Relaxed structures from a DFT study of the etch step (*N)SiF3 + H2O(g) → *NH + SiF3(OH)(g) (H2O breaking the last Si-N back bond; once the site has reacted with 2 HF; the site also has a dative bond to *NH2) on β-Si3N4(10-10) with 4.5 NH2 and 4.5 NH per nm²

They can include metastable forms, forms that only their symmetry keeps from distorting, and reference structures, such as a clean host or a free molecule. Many lattices were held, and may come from another functional. Learned potentials proposed many of the starting structures, and made any amorphous part.

A slab (3 F, 32 H, 53 N, 1 O and 36 Si atoms), relaxed in r2SCAN+rVV10 with the first 48 atoms held:
125
Lattice="11.5584 0 0 -1.5723 11.451 0 0 0 25" pbc="T T F"
H 10.957 0.417 6
H 8.768 2.325 6
H 6.58 4.234 6
H 4.391 6.142 6
H 2.203 8.051 6
H 0.014 9.96 6
H 4.838 0.961 7.159
H 2.649 2.869 7.159
H 0.461 4.778 7.159
H 9.831 6.686 7.159
H 7.642 8.595 7.159
H 5.454 10.504 7.159
Si 10.872 0.317 7.477
Si 8.683 2.225 7.477
Si 6.495 4.134 7.477
Si 4.306 6.042 7.477
Si 2.118 7.951 7.477
Si -0.071 9.859 7.477
N 5.232 0.477 7.955
N 9.247 0.663 7.975
N 3.044 2.386 7.955
N 7.058 2.571 7.975
N 0.855 4.294 7.955
N 4.87 4.48 7.975
N 10.225 6.203 7.955
N 2.681 6.388 7.975
N 8.037 8.111 7.955
N 0.493 8.297 7.975
N 5.848 10.02 7.955
N 9.863 10.205 7.975
N 0.355 1.511 8.179
N 9.725 3.42 8.179
N 7.536 5.328 8.179
N 5.348 7.237 8.179
N 3.159 9.145 8.179
N 0.971 11.054 8.179
Si 1.998 1.187 8.629
Si -0.191 3.095 8.629
Si 9.18 5.003 8.629
Si 6.991 6.912 8.629
Si 4.803 8.82 8.629
Si 2.614 10.729 8.629
Si 6.138 1.516 8.997
Si 3.95 3.425 8.997
Si 1.761 5.333 8.997
Si -0.427 7.242 8.997
Si 8.943 9.15 8.997
Si 6.754 11.059 8.997
N 7.26 0.603 9.942
N 5.072 2.517 9.931
N 2.872 4.408 9.939
N 0.696 6.332 9.933
N 10.052 8.228 9.933
N 7.864 10.14 9.941
N 2.115 1.242 10.377
N -0.055 3.201 10.363
N 9.309 5.108 10.366
N 7.097 6.997 10.363
N 4.911 8.896 10.354
N 2.7 10.796 10.378
Si 1.07 2.282 11.309
Si 10.435 4.2 11.32
Si 8.233 6.095 11.32
Si 6.031 7.985 11.328
Si 3.891 9.923 11.314
Si 3.287 0.398 11.365
Si 5.239 2.692 11.644
Si 10.189 8.358 11.649
Si 7.398 0.773 11.663
Si 3.032 4.563 11.655
Si 0.836 6.468 11.656
Si 7.981 10.287 11.657
H 0.936 8.758 12.037
N 6.872 2.363 12.111
N 4.67 4.258 12.113
N 2.476 6.142 12.099
N 0.243 8.015 12.144
N 9.651 9.96 12.067
N 9.03 0.419 12.159
N 4.212 1.503 12.279
N 1.979 3.354 12.311
N -0.175 5.24 12.336
N 9.172 7.155 12.278
N 6.963 9.072 12.278
N 4.786 11.031 12.26
N 0.137 1.271 12.374
N 9.549 3.169 12.395
N 7.365 5.08 12.424
N 5.168 6.962 12.436
N 3.148 8.888 12.464
N 0.814 11.036 12.643
Si -0.893 11.146 12.727
Si 10.08 1.595 12.864
Si 7.922 3.501 12.874
H 0.403 4.636 12.923
Si 5.728 5.393 12.884
Si 3.519 7.282 12.878
H 2.349 2.9 13.14
H 4.453 1.182 13.208
H 9.183 7.001 13.278
H 6.851 8.996 13.279
H 2.839 9.392 13.287
H 4.725 10.9 13.261
H -0.578 6.218 14.063
Si 1.117 10.96 14.382
F 2.77 11.033 14.353
N -0.818 10.838 14.494
N 10.123 1.336 14.579
N 7.849 3.183 14.566
N 5.628 5.102 14.582
N 3.266 7.016 14.561
H -0.056 7.547 14.556
H 2.314 6.806 14.84
H -1.156 9.917 14.759
O -0.562 6.781 14.86
H 0.213 0.074 15.022
H 9.2 1.411 14.998
H 10.704 2.028 15.049
H 6.924 3.359 14.95
H 4.718 5.357 14.959
H 8.524 3.695 15.125
H 6.337 5.58 15.128
F 1.174 9.501 15.09
F 2.595 0.872 15.241
H 3.662 7.674 15.22

A slab (3 F, 32 H, 53 N, 1 O and 36 Si atoms), relaxed in r2SCAN+rVV10 with the first 48 atoms held:
125
Lattice="11.5584 0 0 -1.5723 11.451 0 0 0 25" pbc="T T F"
H 10.957 0.417 6
H 8.768 2.325 6
H 6.58 4.234 6
H 4.391 6.142 6
H 2.203 8.051 6
H 0.014 9.96 6
H 4.838 0.961 7.159
H 2.649 2.869 7.159
H 0.461 4.778 7.159
H 9.831 6.686 7.159
H 7.642 8.595 7.159
H 5.454 10.504 7.159
Si 10.872 0.317 7.477
Si 8.683 2.225 7.477
Si 6.495 4.134 7.477
Si 4.306 6.042 7.477
Si 2.118 7.951 7.477
Si -0.071 9.859 7.477
N 5.232 0.477 7.955
N 9.247 0.663 7.975
N 3.044 2.386 7.955
N 7.058 2.571 7.975
N 0.855 4.294 7.955
N 4.87 4.48 7.975
N 10.225 6.203 7.955
N 2.681 6.388 7.975
N 8.037 8.111 7.955
N 0.493 8.297 7.975
N 5.848 10.02 7.955
N 9.863 10.205 7.975
N 0.355 1.511 8.179
N 9.725 3.42 8.179
N 7.536 5.328 8.179
N 5.348 7.237 8.179
N 3.159 9.145 8.179
N 0.971 11.054 8.179
Si 1.998 1.187 8.629
Si -0.191 3.095 8.629
Si 9.18 5.003 8.629
Si 6.991 6.912 8.629
Si 4.803 8.82 8.629
Si 2.614 10.729 8.629
Si 6.138 1.516 8.997
Si 3.95 3.425 8.997
Si 1.761 5.333 8.997
Si -0.427 7.242 8.997
Si 8.943 9.15 8.997
Si 6.754 11.059 8.997
N 7.26 0.608 9.925
N 5.071 2.515 9.931
N 2.874 4.409 9.947
N 0.691 6.325 9.943
N 10.052 8.231 9.936
N 7.862 10.139 9.935
N 2.101 1.231 10.381
N -0.068 3.184 10.36
N 9.298 5.089 10.363
N 7.101 6.991 10.365
N 4.925 8.907 10.357
N 2.711 10.813 10.382
Si 1.056 2.278 11.315
Si 10.421 4.175 11.317
Si 8.222 6.075 11.32
Si 6.022 7.968 11.324
Si 3.884 9.928 11.31
Si 3.275 0.394 11.372
Si 7.396 0.757 11.638
Si 5.239 2.687 11.645
Si 7.985 10.27 11.645
Si 3.034 4.55 11.674
Si 0.822 6.449 11.674
Si 10.183 8.341 11.656
N 9.023 0.398 12.122
N 6.873 2.332 12.088
N 4.678 4.243 12.137
N 2.462 6.126 12.132
H 0.912 8.74 12.098
N 9.641 9.946 12.074
N 0.222 7.991 12.17
N 4.249 1.463 12.271
N 1.985 3.333 12.303
N -0.226 5.245 12.306
N 9.128 7.163 12.303
N 6.947 9.065 12.302
N 4.837 10.976 12.311
N 0.109 1.272 12.381
N 9.531 3.16 12.411
N 7.352 5.057 12.412
N 5.143 6.95 12.409
N 3.121 8.889 12.433
N 0.795 11.04 12.654
Si -0.913 11.148 12.728
H 5.451 10.33 12.818
Si 10.042 1.579 12.859
Si 7.885 3.489 12.867
Si 5.726 5.411 12.927
Si 3.506 7.291 12.868
H 0.121 4.801 13.147
H 4.464 1.163 13.213
H 2.277 2.93 13.186
H 9.46 6.734 13.158
H 7.279 8.629 13.155
H 2.855 9.405 13.265
H 6.497 0.139 14.209
Si 1.08 10.985 14.401
F 2.735 11.026 14.381
N 7.602 3.27 14.538
N -0.852 10.889 14.501
N 9.971 1.267 14.562
N 5.662 5.417 14.63
N 3.273 7.126 14.571
H -1.189 9.98 14.801
H 9.09 0.876 14.885
H 7.374 2.336 14.867
H 2.308 7.017 14.857
H 0.173 0.153 14.989
H 4.789 5.761 15.016
O 6.921 0.388 15.055
H 5.983 4.567 15.075
F 2.583 0.923 15.226
H 10.205 2.052 15.159
H 8.124 3.8 15.221
H 3.7 7.833 15.159
F 1.117 9.563 15.173
H 6.22 0.242 15.699

A slab (3 F, 32 H, 53 N, 1 O and 36 Si atoms), relaxed in r2SCAN+rVV10 with the first 48 atoms held:
125
Lattice="11.5584 0 0 -1.5723 11.451 0 0 0 25" pbc="T T F"
H 10.957 0.417 6
H 8.768 2.325 6
H 6.58 4.234 6
H 4.391 6.142 6
H 2.203 8.051 6
H 0.014 9.96 6
H 4.838 0.961 7.159
H 2.649 2.869 7.159
H 0.461 4.778 7.159
H 9.831 6.686 7.159
H 7.642 8.595 7.159
H 5.454 10.504 7.159
Si 10.872 0.317 7.477
Si 8.683 2.225 7.477
Si 6.495 4.134 7.477
Si 4.306 6.042 7.477
Si 2.118 7.951 7.477
Si -0.071 9.859 7.477
N 5.232 0.477 7.955
N 9.247 0.663 7.975
N 3.044 2.386 7.955
N 7.058 2.571 7.975
N 0.855 4.294 7.955
N 4.87 4.48 7.975
N 10.225 6.203 7.955
N 2.681 6.388 7.975
N 8.037 8.111 7.955
N 0.493 8.297 7.975
N 5.848 10.02 7.955
N 9.863 10.205 7.975
N 0.355 1.511 8.179
N 9.725 3.42 8.179
N 7.536 5.328 8.179
N 5.348 7.237 8.179
N 3.159 9.145 8.179
N 0.971 11.054 8.179
Si 1.998 1.187 8.629
Si -0.191 3.095 8.629
Si 9.18 5.003 8.629
Si 6.991 6.912 8.629
Si 4.803 8.82 8.629
Si 2.614 10.729 8.629
Si 6.138 1.516 8.997
Si 3.95 3.425 8.997
Si 1.761 5.333 8.997
Si -0.427 7.242 8.997
Si 8.943 9.15 8.997
Si 6.754 11.059 8.997
N 7.26 0.604 9.939
N 5.076 2.521 9.928
N 2.873 4.411 9.939
N 0.692 6.328 9.942
N 10.056 8.23 9.936
N 7.865 10.142 9.94
N 2.114 1.242 10.378
N -0.059 3.192 10.36
N 9.298 5.092 10.362
N 7.101 6.996 10.363
N 4.918 8.901 10.356
N 2.705 10.799 10.378
Si 1.077 2.292 11.316
Si 10.438 4.193 11.315
Si 8.237 6.094 11.319
Si 6.043 7.995 11.329
Si 3.901 9.935 11.314
Si 3.296 0.408 11.364
Si 5.247 2.702 11.638
Si 7.407 0.783 11.657
Si 3.034 4.567 11.658
Si 0.84 6.462 11.662
Si 10.18 8.362 11.65
Si 7.992 10.3 11.654
N 9.042 0.435 12.145
N 6.883 2.375 12.101
N 4.679 4.27 12.106
N 2.487 6.155 12.103
H 0.924 8.765 12.089
N 9.662 9.972 12.062
N 0.238 8.011 12.177
N 4.229 1.51 12.269
N 1.996 3.356 12.299
N -0.203 5.266 12.284
N 9.148 7.175 12.285
N 6.97 9.088 12.277
N 4.797 11.041 12.258
N 0.15 1.279 12.391
N 9.564 3.183 12.424
N 7.373 5.085 12.433
N 5.18 6.973 12.441
N 3.159 8.906 12.474
N 0.832 11.044 12.654
Si -0.878 11.152 12.736
Si 10.09 1.599 12.871
Si 7.928 3.505 12.878
Si 5.734 5.399 12.883
Si 3.531 7.297 12.874
H 4.475 1.188 13.196
H 2.293 2.951 13.18
H -0.067 4.977 13.243
H 9.243 6.944 13.266
H 7.008 8.889 13.267
H 2.857 9.417 13.296
H 4.784 10.872 13.254
H -0.265 7.761 14.03
Si 1.132 11.029 14.397
F 2.785 11.134 14.353
N -0.789 10.818 14.497
N 10.115 1.311 14.584
N 7.841 3.181 14.571
N 5.625 5.109 14.583
N 3.267 7.04 14.563
H -1.077 9.861 14.718
H 2.324 6.776 14.816
H 6.916 3.37 14.95
O -0.748 7.699 14.884
H 0.208 0.009 15.044
H 9.188 1.388 14.994
H 4.715 5.376 14.952
H 10.703 1.982 15.073
H 8.52 3.686 15.132
H 6.329 5.597 15.128
F 2.566 0.965 15.211
H 3.601 7.738 15.217
F 1.267 9.635 15.232
H -0.108 8.031 15.524

A slab (31 H, 53 N and 35 Si atoms), relaxed in r2SCAN+rVV10 with the first 48 atoms held:
119
Lattice="11.5584 0 0 -1.5723 11.451 0 0 0 25" pbc="T T F"
H 10.957 0.417 6
H 8.768 2.325 6
H 6.58 4.234 6
H 4.391 6.142 6
H 2.203 8.051 6
H 0.014 9.96 6
H 4.838 0.961 7.159
H 2.649 2.869 7.159
H 0.461 4.778 7.159
H 9.831 6.686 7.159
H 7.642 8.595 7.159
H 5.454 10.504 7.159
Si 10.872 0.317 7.477
Si 8.683 2.225 7.477
Si 6.495 4.134 7.477
Si 4.306 6.042 7.477
Si 2.118 7.951 7.477
Si -0.071 9.859 7.477
N 5.232 0.477 7.955
N 9.247 0.663 7.975
N 3.044 2.386 7.955
N 7.058 2.571 7.975
N 0.855 4.294 7.955
N 4.87 4.48 7.975
N 10.225 6.203 7.955
N 2.681 6.388 7.975
N 8.037 8.111 7.955
N 0.493 8.297 7.975
N 5.848 10.02 7.955
N 9.863 10.205 7.975
N 0.355 1.511 8.179
N 9.725 3.42 8.179
N 7.536 5.328 8.179
N 5.348 7.237 8.179
N 3.159 9.145 8.179
N 0.971 11.054 8.179
Si 1.998 1.187 8.629
Si -0.191 3.095 8.629
Si 9.18 5.003 8.629
Si 6.991 6.912 8.629
Si 4.803 8.82 8.629
Si 2.614 10.729 8.629
Si 6.138 1.516 8.997
Si 3.95 3.425 8.997
Si 1.761 5.333 8.997
Si -0.427 7.242 8.997
Si 8.943 9.15 8.997
Si 6.754 11.059 8.997
N 7.258 0.607 9.94
N 5.064 2.511 9.938
N 2.874 4.414 9.94
N 0.687 6.321 9.941
N 10.049 8.232 9.943
N 7.864 10.141 9.943
N 2.123 1.274 10.356
N -0.07 3.164 10.364
N 9.298 5.079 10.363
N 7.102 6.985 10.366
N 4.92 8.891 10.361
N 2.757 10.816 10.363
Si 3.268 0.386 11.296
Si 1.043 2.239 11.326
Si 10.413 4.149 11.314
Si 8.218 6.06 11.315
Si 6.028 7.966 11.328
Si 3.908 9.931 11.313
Si 7.401 0.761 11.665
Si 5.21 2.654 11.658
Si 3 4.537 11.661
Si 0.797 6.431 11.671
Si 10.151 8.338 11.674
Si 7.979 10.276 11.668
H 0.86 8.715 11.952
N 9.024 0.405 12.145
N 6.84 2.333 12.12
N 4.632 4.214 12.137
N 2.447 6.123 12.119
N 9.606 9.916 12.146
N 0.202 7.967 12.17
N 4.194 1.436 12.289
N 1.959 3.327 12.302
N -0.24 5.224 12.313
N 9.114 7.132 12.324
N 6.935 9.057 12.311
N 4.796 11.005 12.319
N 0.149 1.201 12.394
N 9.526 3.124 12.386
N 7.336 5.032 12.392
N 5.148 6.923 12.407
N 0.749 10.896 12.373
N 3.152 8.894 12.478
Si -0.88 11.073 12.843
Si 10.092 1.569 12.9
Si 7.907 3.465 12.866
Si 5.708 5.354 12.863
Si 3.509 7.263 12.857
H 1.253 10.301 13.016
H 5.283 10.473 13.035
H 4.547 1.003 13.133
H 2.311 2.892 13.147
H 0.137 4.747 13.125
H 9.547 6.634 13.095
H 7.35 8.58 13.105
H 2.944 9.387 13.34
N -0.956 10.775 14.541
N 10.117 1.488 14.61
N 7.848 3.195 14.564
N 5.627 5.101 14.575
N 3.279 7.033 14.556
H 4.716 5.353 14.949
H 2.336 6.834 14.862
H -1.282 9.875 14.858
H 10.683 0.727 14.972
H 6.963 3.46 14.984
H 9.216 1.545 15.065
H 8.617 3.588 15.094
H 6.328 5.62 15.094
H 3.746 7.635 15.221
H -0.266 11.161 15.169

A slab (31 H, 53 N and 35 Si atoms), relaxed in r2SCAN+rVV10 with the first 48 atoms held:
119
Lattice="11.5584 0 0 -1.5723 11.451 0 0 0 25" pbc="T T F"
H 10.957 0.417 6
H 8.768 2.325 6
H 6.58 4.234 6
H 4.391 6.142 6
H 2.203 8.051 6
H 0.014 9.96 6
H 4.838 0.961 7.159
H 2.649 2.869 7.159
H 0.461 4.778 7.159
H 9.831 6.686 7.159
H 7.642 8.595 7.159
H 5.454 10.504 7.159
Si 10.872 0.317 7.477
Si 8.683 2.225 7.477
Si 6.495 4.134 7.477
Si 4.306 6.042 7.477
Si 2.118 7.951 7.477
Si -0.071 9.859 7.477
N 5.232 0.477 7.955
N 9.247 0.663 7.975
N 3.044 2.386 7.955
N 7.058 2.571 7.975
N 0.855 4.294 7.955
N 4.87 4.48 7.975
N 10.225 6.203 7.955
N 2.681 6.388 7.975
N 8.037 8.111 7.955
N 0.493 8.297 7.975
N 5.848 10.02 7.955
N 9.863 10.205 7.975
N 0.355 1.511 8.179
N 9.725 3.42 8.179
N 7.536 5.328 8.179
N 5.348 7.237 8.179
N 3.159 9.145 8.179
N 0.971 11.054 8.179
Si 1.998 1.187 8.629
Si -0.191 3.095 8.629
Si 9.18 5.003 8.629
Si 6.991 6.912 8.629
Si 4.803 8.82 8.629
Si 2.614 10.729 8.629
Si 6.138 1.516 8.997
Si 3.95 3.425 8.997
Si 1.761 5.333 8.997
Si -0.427 7.242 8.997
Si 8.943 9.15 8.997
Si 6.754 11.059 8.997
N 7.258 0.607 9.938
N 5.066 2.512 9.944
N 2.874 4.42 9.944
N 0.684 6.332 9.947
N 7.863 10.136 9.945
N 10.052 8.225 9.951
N 2.151 1.313 10.34
N -0.073 3.16 10.364
N 9.294 5.068 10.367
N 7.092 6.97 10.364
N 4.926 8.889 10.357
N 2.763 10.815 10.353
Si 3.253 0.362 11.281
Si 1.047 2.232 11.312
Si 10.404 4.133 11.318
Si 8.194 6.034 11.314
Si 6.016 7.952 11.326
Si 3.895 9.911 11.309
Si 7.386 0.742 11.661
Si 5.182 2.626 11.671
Si 2.987 4.523 11.669
Si 0.79 6.413 11.67
Si 10.102 8.32 11.68
Si 7.965 10.252 11.675
H 0.883 9.786 12.025
N 9.006 0.384 12.139
N 6.815 2.301 12.139
N 2.423 6.095 12.148
N 4.612 4.189 12.156
N 0.168 7.953 12.172
N 9.584 9.897 12.166
N 4.14 1.416 12.313
N 1.947 3.311 12.322
N -0.228 5.183 12.329
N 9.068 7.108 12.329
N 6.92 9.039 12.309
N 0.745 10.774 12.255
N 4.775 10.997 12.304
N 0.169 1.173 12.374
N 9.525 3.089 12.386
N 7.319 4.995 12.385
N 5.126 6.901 12.39
N 3.146 8.864 12.443
Si -0.841 11.03 12.832
Si 10.102 1.512 12.856
Si 7.897 3.429 12.863
Si 5.693 5.337 12.862
Si 3.491 7.256 12.855
H 0.275 4.62 13.011
H 4.573 0.909 13.078
H 2.406 2.799 13.069
H 9.523 6.599 13.081
H 7.316 8.579 13.121
H 2.543 9.339 13.104
H 5.187 10.505 13.088
H 0.29 8.112 13.173
N -0.74 10.658 14.51
N 10.085 1.207 14.553
N 7.847 3.157 14.568
N 5.635 5.11 14.579
N 3.237 7.041 14.551
H 2.377 6.621 14.867
H 9.198 1.432 14.994
H 6.943 3.393 14.971
H 4.743 5.412 14.965
H 0.054 11.044 15.003
H 10.838 1.637 15.076
H 8.568 3.643 15.091
H 6.365 5.617 15.07
H 9.973 10.792 15.051
H 3.587 7.71 15.222

A slab (31 H, 53 N and 35 Si atoms), relaxed in r2SCAN+rVV10 with the first 48 atoms held:
119
Lattice="11.5584 0 0 -1.5723 11.451 0 0 0 25" pbc="T T F"
H 10.957 0.417 6
H 8.768 2.325 6
H 6.58 4.234 6
H 4.391 6.142 6
H 2.203 8.051 6
H 0.014 9.96 6
H 4.838 0.961 7.159
H 2.649 2.869 7.159
H 0.461 4.778 7.159
H 9.831 6.686 7.159
H 7.642 8.595 7.159
H 5.454 10.504 7.159
Si 10.872 0.317 7.477
Si 8.683 2.225 7.477
Si 6.495 4.134 7.477
Si 4.306 6.042 7.477
Si 2.118 7.951 7.477
Si -0.071 9.859 7.477
N 5.232 0.477 7.955
N 9.247 0.663 7.975
N 3.044 2.386 7.955
N 7.058 2.571 7.975
N 0.855 4.294 7.955
N 4.87 4.48 7.975
N 10.225 6.203 7.955
N 2.681 6.388 7.975
N 8.037 8.111 7.955
N 0.493 8.297 7.975
N 5.848 10.02 7.955
N 9.863 10.205 7.975
N 0.355 1.511 8.179
N 9.725 3.42 8.179
N 7.536 5.328 8.179
N 5.348 7.237 8.179
N 3.159 9.145 8.179
N 0.971 11.054 8.179
Si 1.998 1.187 8.629
Si -0.191 3.095 8.629
Si 9.18 5.003 8.629
Si 6.991 6.912 8.629
Si 4.803 8.82 8.629
Si 2.614 10.729 8.629
Si 6.138 1.516 8.997
Si 3.95 3.425 8.997
Si 1.761 5.333 8.997
Si -0.427 7.242 8.997
Si 8.943 9.15 8.997
Si 6.754 11.059 8.997
N 7.255 0.606 9.939
N 5.066 2.514 9.937
N 2.872 4.411 9.941
N 0.69 6.324 9.942
N 10.05 8.231 9.942
N 7.866 10.143 9.941
N 2.113 1.254 10.362
N -0.071 3.163 10.366
N 9.299 5.08 10.365
N 7.105 6.987 10.365
N 4.935 8.903 10.358
N 2.744 10.818 10.362
Si 3.267 0.385 11.311
Si 1.041 2.238 11.328
Si 10.418 4.157 11.317
Si 8.225 6.069 11.317
Si 6.039 7.978 11.326
Si 3.897 9.923 11.304
Si 7.39 0.756 11.659
Si 5.211 2.66 11.656
Si 3 4.533 11.663
Si 0.805 6.442 11.671
Si 10.16 8.354 11.674
Si 7.999 10.28 11.663
H 0.842 8.759 12.008
N 9.014 0.405 12.135
N 6.843 2.333 12.118
N 4.638 4.221 12.137
N 2.445 6.106 12.133
N 9.643 9.952 12.116
N 0.207 7.978 12.176
N 4.198 1.441 12.299
N 1.967 3.315 12.306
N -0.232 5.23 12.312
N 9.12 7.148 12.315
N 6.952 9.068 12.304
N 4.778 11.007 12.308
N 0.141 1.223 12.411
N 9.535 3.132 12.403
N 7.344 5.041 12.401
N 5.15 6.937 12.404
N 3.133 8.862 12.415
N 0.795 10.909 12.464
Si 10.078 1.551 12.871
Si 7.906 3.467 12.866
Si 5.711 5.367 12.863
Si 3.506 7.263 12.851
Si -0.864 11.104 12.885
H 4.616 0.982 13.1
H 2.347 2.856 13.127
H 0.166 4.748 13.11
H 9.509 6.686 13.129
H 7.307 8.631 13.146
H 2.502 9.303 13.07
H 5.212 10.501 13.073
H 1.283 10.912 13.357
N 10.043 1.247 14.57
N 7.827 3.18 14.568
N 5.629 5.121 14.576
N 3.268 7.049 14.552
N -0.798 10.905 14.601
H 2.34 6.787 14.852
H -0.416 10.011 14.891
H 9.143 1.454 14.994
H 6.918 3.423 14.956
H 4.727 5.408 14.951
H 10.774 1.709 15.099
H 8.543 3.655 15.107
H 6.346 5.624 15.088
H 9.869 11.051 15.062
H 3.672 7.717 15.196
